First-principles data

HfMoSb4 (Cm), (010) surface, 9.0 Å film | DFT-PBEsol | E_surf: 1.35 J m-2
Y4SiSe3 (I4/mmm), neutral Si-on-Se antisite (site 2 of 2), 32-atom cell | DFT-PBEsol | average DOS within approximately ±0.4 eV of the Fermi level: 0.292 states/eV per atom
PbCl2-type CaF2, Na on the Ca site (Na(Ca)), 1 out of 8 | DFT-PBEsol | computed largest Eg near the Fermi energy: 7.679 eV | computed HOMO-LUMO gap: 0.000 eV; vs measured: undoped CaF2 (Fm-3m): band gap 12.0 eV (approximate value)
Bi4Te4SeS (P2/m, #10) | PET-OMAD-S+D3(BJ) (machine-learned potential) | Voigt–Reuss–Hill shear modulus: 22.71 GPa | VRH Young's modulus: 58.20 GPa | maximum zone-centre phonon frequency ω_max of the modelled cell: 192.0 1/cm | mixing enthalpy with respect to R-3m Bi2Te2Se and R-3m Bi2Te2S: 1.796 meV per atom | ν (Hill average): 0.281
CdGePAs (I212121, #24) | DFT-HSE06 | computed band gap: 1.09 eV
Pb4SnSe2Te3 (I4mm), (100) surface, 8.9 Å film | WC | ionization energy: 4.45 eV
FeCo9 (P-6m2, #187), Ni on the Co site (Ni(Co)) (site 5 of 5), 3.7% Ni-doped | DFT-r2SCAN | length of lattice vector a: 2.476 Å | unit-cell parameter c: 20.31 Å | average bond length at the dopant site (12 nearest neighbors): 2.485 Å | relative change in mean atomic volume: -0.358 %
Sr3Ca4 (I4/mmm), (001) surface, 15.1 Å film | r²SCAN+rVV10 | work function: 2.61 eV